DFT results

Compound & Symmetry & System & Theory & Remark & Result & experimental value \\
\hline
hexagonal Hf1 Os2 & P63/mmc & (10-10) surface, 9.0 Å thick film & r²SCAN & - & density of states within about 0.2 eV of the Fermi level 1.050 states/eV per atom & - \\
monoclinic ordered Sc0.4In0.2Al0.4N & C2/m & (110) surface, 8.8 Å thick film & GGA-PBE & - & mean distance to the nearest neighbour 1.976 Å; distance between the film's outermost nuclei 8.220 Å; shortest distance between two atoms 1.871 Å & - \\
W3MoSe6Te2 & P3m1 & - & r²SCAN+rVV10 & - & computed widest gap near the Fermi level 0.431 eV; computed gap between filled and empty levels 0.431 eV & - \\
B1 hafnium nitride & - & (001) surface, 11.3 Å thick film & GGA-PBE & - & mean distance to the nearest neighbour 2.228 Å; distance between the film's outermost nuclei 9.248 Å; shortest distance between two atoms 2.169 Å & - \\
monoclinic Cd2 Mg3 Te6 Zn1 & Cm & (010) surface, 13.6 Å thick film & GGA-PBEsol & - & ionization energy 5.52 eV & - \\
rock-salt ZrN & Fm-3m & (110) surface, 4.8 Å film & WC & - & computed band gap 0.00 eV & bulk ZrN (NaCl type, Fm-3m): band gap 0 eV (a metal, no gap) \\
hexagonal manganese telluride (MnTe) & P63/mmc & (11-20) surface, 8.4 Å thick film & GGA-PBE & not the ground state & work function 4.60 eV & MnTe (P63/mmc): work function 5.14 eV (film, UPS) \\
orthorhombic ordered Mg0.375Cd0.625Te & Amm2 & - & GGA-PBE & - & lattice constant a 4.659 Å; lattice constant b 9.312 Å; lattice constant c 26.23 Å & - \\
monoclinic Co1 Ni1 Si2 & P21 & (100) surface, 4.5 Å thick film & GGA-PBE & - & surface energy 1.31 J/m2 & - \\
tetragonal Ni2 Si2 Y1 & I4/mmm & (100) surface, 6.0 Å thick film & GGA-PBE & - & surface energy 1.79 J/m2 & - \\
orthorhombic B2 Nb1 Ti1 & Amm2 & (010) surface, 8.2 Å thick film & LDA & - & density of states within about 0.2 eV of the Fermi level 0.737 states/eV per atom & - \\
monoclinic As1 Ga6 P3 Sb2 & C2 & (100) surface, 6.1 Å thick film & r²SCAN & - & mean distance to the nearest neighbour 2.404 Å; distance between the film's outermost nuclei 5.043 Å; shortest distance between two atoms 2.325 Å & - \\